First-principles data

| formula | symmetry | system | theory | result |
|---|---|---|---|---|
| Cu2CdHfSe4 | I-42m | +1% uniaxial strain along [001] | HSE | calculated E_g 2.04 eV |
| Pb₄ZnSe₄Te | No. 156 | - | GGA-PBEsol | mean atomic volume 28.9 Å^3/atom |